Simulation summary

GaSbO<sub>4</sub> (space group Pmc2<sub>1</sub>, no. 26) was studied in hybrid DFT (HSE06), where its energy of formation equals -1.57 eV/atom.
Within DFT (r2SCAN), lanthanum gold silicide (LaAuSi) (space group I4<sub>1</sub>md, no. 109) is found to have an energy of formation of -0.92 eV/atom.
Within DFT (r2SCAN), BaGeSiH (space group P4/nmm, no. 129) is found to have an energy of formation of -0.37 eV/atom.
Within DFT (r2SCAN), Sr<sub>3</sub>TeO<sub>4</sub>Br<sub>2</sub> (space group Amm2, no. 38) is found to have an energy of formation of -2.45 eV/atom.
Within hybrid DFT (HSE06), Cs<sub>2</sub>LaIO<sub>6</sub> (space group Fm-3m, no. 225) is found to have an energy of formation of -1.58 eV/atom.
K<sub>2</sub>HfS<sub>2</sub>F<sub>2</sub> (space group C2/c, no. 15) was studied in r2SCAN+rVV10, where its energy of formation equals -2.59 eV/atom.
sodium gold iodide (NaAuI<sub>2</sub>) (space group Pmmn, no. 59) was studied in hybrid DFT (HSE06), where its energy of formation equals -0.73 eV/atom.
YBi (space group P63/mmc) was studied in DFT (r2SCAN), where its energy of formation equals -1.10 eV/atom. Experiment gives YBi (NaCl type, Fm-3m) a formation enthalpy of -44 kcal/mol.
lithium palladium antimonide (Li<sub>2</sub>PdSb) (space group P6<sub>3</sub>/mmc, no. 194) was studied in DFT (r2SCAN), where its energy of formation equals -0.60 eV/atom.
Within DFT (r2SCAN), GeSb<sub>2</sub>O<sub>5</sub> (space group Cmc2<sub>1</sub>, no. 36) is found to have an energy of formation of -1.50 eV/atom.
Within DFT (r2SCAN), Cu2MoSe4 (space group I-42m) is found to have an energy of formation of -0.43 eV/atom.
Within r2SCAN+rVV10, SrGa<sub>2</sub>IBr<sub>5</sub> (space group P2<sub>1</sub>2<sub>1</sub>2<sub>1</sub>, no. 19) is found to have an energy of formation of -1.31 eV/atom.
HfSeS (space group P-3m1, no. 164) was studied in r2SCAN+D4, where its energy of formation equals -1.68 eV/atom.
Within DFT (r2SCAN), nickel tin bismuth sulfide (Ni<sub>3</sub>SnBiS<sub>2</sub>) (space group R-3m, no. 166) is found to have an energy of formation of -0.32 eV/atom.
K<sub>4</sub>TeSe<sub>2</sub> (space group R-3m, no. 166) was studied in r2SCAN+rVV10, where its energy of formation equals -1.16 eV/atom.
Within DFT (r2SCAN), PbTeO<sub>3</sub> (space group R3c, no. 161) is found to have an energy of formation of -1.13 eV/atom.